{"compound": "monoclinic CdHgZnSe3", "space_group": "Cc, monoclinic", "method": "PBEsol", "formation energy per atom [eV/atom]": -0.47}
{"compound": "orthorhombic Sr2Mg3O5", "space_group": "Immm, orthorhombic", "method": "HSE06", "calculated bandgap energy [eV]": 3.33}
{"compound": "hexagonal TiTaCu2", "space_group": "P-6m2, hexagonal", "method": "r2SCAN", "out-of-plane (c-axis) ρλ product [10⁻¹⁶ Ω m²]": 8.602}
{"compound": "hexagonal SrMgOTe", "space_group": "P6_3mc, hexagonal", "method": "SevenNet-l3i5 (machine-learned potential)", "formation energy per atom [eV/atom]": -1.88}
{"compound": "trigonal RbCdBiI6", "space_group": "P312, trigonal", "method": "HSE06", "volume per atom [Å³/atom]": 48.9}
{"compound": "Mo5Nb3", "space_group": "P4/mmm", "method": "r²SCAN+D3(BJ)-ATM", "DOS near EF (about ±0.2 eV) [states/eV per atom]": 0.465}
{"compound": "orthorhombic Pb3ZnSeTe3", "space_group": "Amm2, orthorhombic", "method": "HSE06", "formation energy per atom [eV/atom]": -0.46}
{"compound": "AuZn", "space_group": "P213", "method": "r2SCAN", "remark": "doubtful: the k-mesh, or the interpolation on it, may be too coarse", "DOS near EF (about ±0.2 eV) [states/eV per atom]": 0.231}
{"compound": "MgBePb2As4", "space_group": "I-4", "method": "SevenNet-l3i5 (machine-learned potential)", "bulk modulus B0 [GPa]": 50}
{"compound": "tetragonal RbLiWO4", "space_group": "I-4, tetragonal", "method": "vdW-DF3-opt2", "electron band mass [m_0]": 0.68}
{"compound": "monoclinic Hg3TeS2", "space_group": "C2, monoclinic", "method": "optB88-vdW", "volume per atom [Å³/atom]": 28.0}
{"compound": "orthorhombic Mo4Cu3Pt", "space_group": "Cmm2, orthorhombic", "system": "on the lattice of Mo4Ir3Pt", "method": "r2SCAN", "avg. NN distance rNN [Å]": 2.662, "mean distance d_avg of the 12 nearest atoms from the Cu site [Å]": 2.752}
{"compound": "cubic TiNb", "space_group": "Fd-3m, cubic", "method": "r2SCAN", "DOS near EF (about ±0.2 eV) [states/eV per atom]": 1.894, "avg. Fermi velocity vF [10⁵ m/s]": 3.338, "intraband plasma frequency ωp (isotropic average) [eV]": 6.321, "mean ρ0 × λ over crystal directions [10⁻¹⁶ Ω m²]": 5.113}
{"compound": "monoclinic NbPt2Se4Te2", "space_group": "C2/m, monoclinic", "system": "on the lattice of VPt2Se4Te2", "method": "PBEsol", "calculated bandgap energy [eV]": 0.00}
{"compound": "rhombohedral Ba2AgP", "space_group": "R3m, rhombohedral", "method": "r2SCAN", "electron band mass [m_0]": 0.41}
{"compound": "trigonal Mg4Zn4S7Se", "space_group": "P3m1, trigonal", "method": "r²SCAN+SOC", "formation energy per atom [eV/atom]": -1.28}